crystal	case	theory	remark	0 K thermochemical limit for the reaction [eV]
the gas-phase dissociative ionization e⁻ + Zn(OH)(iPr-amd) → Zn(OH)⁺ + iPr-amd + 2 e⁻	iPr-amd: N,N'-diisopropylacetamidinato	PBE0-D3(BJ)//ωB97X-D3(BJ)	not checked against measurements	12.33
the gas-phase dissociative electron attachment e⁻ + Rh(O)H2 → Rh(O)H⁻ + H	-	r2SCAN-D4//ωB97X-D3(BJ)	not checked against measurements; a ground state's spin is unsure	0.83
gas-phase dissociative electron attachment e⁻ + ScH(NHMe)2 → Sc(NHMe)2⁻ + H	-	r2SCAN-D4//ωB97X-D3(BJ)	not checked against measurements	2.59
gas-phase Sc(OH)⁺ production via e⁻ + Sc(OH)2 → Sc(OH)⁺ + OH + 2e⁻	-	PBE0-D3(BJ)//ωB97X-D3(BJ)	not checked against measurements	11.24
gas-phase dissociative electron attachment e⁻ + InMe3(py) → InMe3⁻ + pyridine	py: pyridine	ωB97M-V//ωB97X-D3(BJ)	not checked against measurements	0.52
F⁻ + InBr2⁺ ion-pair channel of gas-phase InFBr2 under electron impact	-	ωB97M-V//ωB97X-D3(BJ)	not checked against measurements	8.93
gas-phase dissociative electron attachment e⁻ + MoO2Cl(OMe) → MoOCl(OMe)⁻ + O	-	ωB97M-V//ωB97X-D3(BJ)	not checked against measurements; unsure, as CCSD(T) disagrees	4.44
gas-phase ion-pair formation e⁻ + Si(OEt)4 → Si(OEt)3⁺ + OEt⁻ + e⁻	-	r2SCAN-D4//ωB97X-D3(BJ)	not checked against measurements	9.36
gas-phase ion-pair formation e⁻ + Mg(OH)(OMe) → Mg(OMe)⁺ + OH⁻ + e⁻	-	CCSD(T)//ωB97X-D3(BJ)	not checked against measurements	10.26
gas-phase dissociative ionization e⁻ + HCOOMe → OCH3⁺ (rearranged) + HCO + 2 e⁻	parent molecule: methyl formate	ωB97M-V//ωB97X-D3(BJ)	-	11.38
dissociative electron attachment to gas-phase GeH2Br yielding GeHBr⁻ + H	-	r2SCAN-D4//ωB97X-D3(BJ)	not checked against measurements	0.52
gas-phase electron-impact dissociative ionization e + ClNO2 → NO2⁺ + Cl + 2e	-	CCSD(T)//ωB97X-D3(BJ)	not checked against measurements	10.94
gas-phase dissociative ionization e⁻ + CMe4 → tBu + CH3⁺ + 2 e⁻	parent molecule: neopentane	B2GP-PLYP-D3(BJ)//ωB97X-D3(BJ)	this method's mean absolute error is over its lab check's limit	13.33
gas-phase dissociative electron attachment e⁻ + PH2(NHtBu) → PH(NHtBu) + H⁻	-	PBE0-D3(BJ)//ωB97X-D3(BJ)	not checked against measurements	2.45
ionizing electron–GeH3(SiH3) collision producing GeH3 + SiH3⁺ + 2e in the gas phase	-	B2GP-PLYP-D3(BJ)//ωB97X-D3(BJ)	not checked against measurements	11.13
the gas-phase dissociative ionization e⁻ + ReO2F2 → ReO2F + F⁺ + 2 e⁻	-	ωB97M-V//ωB97X-D3(BJ)	not checked against measurements	21.61
gas-phase electron-impact dissociative ionization e + ReO3Cl → ReO3⁺ + Cl + 2e	-	PBE0-D3(BJ)//ωB97X-D3(BJ)	not checked against measurements	14.82
dissociative electron attachment to gas-phase MnBr(CO) yielding Mn(CO)⁻ + Br	-	r2SCAN-D4//ωB97X-D3(BJ)	not checked against measurements	3.50
gas-phase electron-impact dissociative ionization SiH2(C2H4) + e⁻ → H⁺ + SiH(C2H4) + 2e⁻	-	B2GP-PLYP-D3(BJ)//ωB97X-D3(BJ)	not checked against measurements	17.40
gas-phase V(OH)⁺ production via e⁻ + V(OH)2 → V(OH)⁺ + OH + 2e⁻	-	CCSD(T)//ωB97X-D3(BJ)	not checked against measurements	12.20
gas-phase electron-impact dissociative ionization TaOF + e⁻ → F⁺ + TaO + 2e⁻	-	r2SCAN-D4//ωB97X-D3(BJ)	not checked against measurements	23.68
the gas-phase dissociative electron attachment e⁻ + ZnEt(NEtMe) → ZnEt⁻ + NEtMe	-	r2SCAN-D4//ωB97X-D3(BJ)	not checked against measurements	2.07
gas-phase ion-pair formation e⁻ + Mo(MeCp)(CO)2 → Mo(MeCp)(CO)⁻ + CO⁺ + e⁻	-	ωB97M-V//ωB97X-D3(BJ)	not checked against measurements; a ground state's spin is unsure	15.52
the gas-phase dissociative electron attachment e⁻ + TiI2 → TiI⁻ + I	-	CCSD(T)//ωB97X-D3(BJ)	not checked against measurements	2.26